With rev-vdW-DF2, we obtain for the neutral point defect Te_i in TaWSe2Te2 in #156 (24-atom cell) a maximum host-atom displacement of 2.320 Å.